DFT results

1. tetragonal Mg2Rb2PSb (P4mm, no. 99): DFT-PBEsol (remark: doubtful) static k value 12
2. orthorhombic Be2Cd2S3Se (Amm2, no. 38): DFT (r2SCAN) static k value 9
3. Ba2PdO4 (Cmmm): r2SCAN+D3(BJ) (remark: doubtful) static k value 17
4. zinc-blende CdS: PBEsol+D3(BJ) (remark: doubtful) static k value 10 [experiment: CdS (hexagonal, P63mc): static permittivity 8.9 (single crystal)]
5. orthorhombic MgLiFrTeSe (C2221, no. 20): DFT-PBEsol static k value 9
6. monoclinic Zn3PI3 (Pm, no. 6): DFT (r2SCAN) static k value 9
7. tetragonal InCsS2 (I4/mcm, no. 140): DFT-PBEsol static k value 8
8. tetragonal Sr4SbPBr2 (I-4m2, no. 119): DFT-PBEsol (remark: doubtful) static k value 15